First-principles data

[ωB97M-V/SMD//B3LYP-D4 with no outer waters] aqueous conversion of [Zn(NH2OH)3(H2O)3]²⁺ (octahedral, singlet, ligand bound by 1 O on N and 2 amine N, protonated at O on N ×2 and amine N) to [Zn(NH2OH)3(H2O)2]²⁺ (trigonal bipyramidal, singlet, ligand bound by 3 amine N, protonated at O on N ×3), balanced by liquid water; ligand, in any protonation state: hydroxylamine (remark: not checked against measurements): ΔG⦵ at 25 °C = 7.0 kJ/mol